DFT results

Compound  Space group  Functional  Result
Ge₂MnY₂  #12  DFT-r2SCAN  C11 137 GPa; C12 54.1 GPa; C13 37.2 GPa; C22 172 GPa; C23 42.8 GPa; C33 177 GPa
BaGeLi₂S₂Se₂  #5  DFT-r2SCAN  ⟨V_Bader⟩(Li) 4.2 Å3; ⟨V_Bader⟩(Ba) 27.0 Å3; ⟨V_Bader⟩(Ge) 13.7 Å3; ⟨V_Bader⟩(Se) 38.1 Å3; ⟨V_Bader⟩(S) 34.4 Å3